Crystal  System  Functional  Remark  Result
clean TiN(100) slab  Si atom (bonded to N and 3 C) of intact adsorbed trimethyl(pyrrolidino)silane, coverage = 0.86/nm2  r²SCAN on r²SCAN+rVV10 geometries  -  Bader charge of Si (ground state) 2.85 e
amorphous phase of In-Ga-Zn-O with 1:1:2 cation stoichiometry  O atom (bonded to 2 In, 1 Ga and 1 Zn at 1.84 to 2.35 Å), quenched structure 3, no defects  r²SCAN with semicore states  such values missed their lab check; a learned potential made the glass  quadrupole coupling C_Q of ¹⁷O -2.77 MHz
gas-phase ion-pair formation e⁻ + Mo(O)Et → MoEt⁺ (rearranged) + O⁻ + e⁻  -  PBE0-D3(BJ)//ωB97X-D3(BJ)  not checked against measurements  thermochemical threshold energy at 0 K 11.14 eV
Pbca-Hf0.5Zr0.5O2 (antipolar orthorhombic polymorph)  epitaxial constraint: polar phase (111), biaxial strain +3%, orientation of lowest energy for this phase, 1 SQS, Hf16Zr16O64  r²SCAN+rVV10  -  volume per cation site 34.51 Å³; mean in-plane stress (positive if tensile) 11.4 GPa